First-principles data

PdAu4In (C2/m) / r2SCAN / DOS at E$_F$ with SOC 0.30 per eV per atom
AuZn3Ga (P21) / r2SCAN / DOS at E$_F$ with SOC 0.26 per eV per atom
SnBi (Imm2) / r²SCAN+rVV10 / DOS at E$_F$ with SOC 0.49 per eV per atom
NpIr5P2 (Immm) / r2SCAN / DOS at E$_F$ with SOC 0.29 per eV per atom
Hf$_5$MnRh$_4$ (P4/mmm) / r2SCAN / DOS at E$_F$ with SOC 0.58 per eV per atom / cohesive energy with SOC 6.18 eV/atom
LaZrTe$_3$ (C2/m) / r²SCAN+rVV10 / DOS at E$_F$ with SOC 0.26 per eV per atom
WNi$_5$Ir$_6$ (Immm) / r2SCAN / DOS at E$_F$ with SOC 0.91 per eV per atom / cohesive energy with SOC 5.79 eV/atom
Rb$_3$ScU$_2$S$_6$ (C2/m) / r²SCAN+rVV10 / DOS at E$_F$ with SOC 0.03 per eV per atom
Pt$_3$CuZn$_4$ (I4/mmm) / r2SCAN / DOS at E$_F$ with SOC 0.24 per eV per atom / cohesive energy with SOC 3.64 eV/atom
HfZrGe (P$\bar{6}$2m) / r2SCAN / DOS at E$_F$ with SOC 0.43 per eV per atom
Ba$_8$Bi$_{10}$O$_{27}$ (R$\bar{3}$) / r2SCAN / DOS at E$_F$ with SOC 0.07 per eV per atom
Sc2IO6 (P42/mnm) / r2SCAN / DOS at E$_F$ with SOC 0.33 per eV per atom
ScAuGaAl (Pmmm) / r2SCAN / DOS at E$_F$ with SOC 0.36 per eV per atom
HfZrMnCo (P4mm) / r2SCAN / DOS at E$_F$ with SOC 0.72 per eV per atom / cohesive energy with SOC 5.05 eV/atom
Ti$_2$Ta$_5$ (I4/mmm) / r2SCAN / DOS at E$_F$ with SOC 1.33 per eV per atom / cohesive energy with SOC 6.65 eV/atom
Ba$_2$Pd$_3$PtGa$_4$ (P$\bar{4}$m2) / r2SCAN / DOS at E$_F$ with SOC 0.53 per eV per atom